Calculated properties

According to revPBE+D3, LiI in Fm-3m has a highest zone-centre mode frequency (LO/TO splitting included) of 306 cm^-1 and a LO(Γ) frequency of 306 cm^-1.